Computed values

When Mg on Hf's site next to Sr on Hf's site in HfO2 in Pca21 is calculated with DFT-HSE06 (remark: shallow levels aren't counted), the lowest stable charge is -4 e.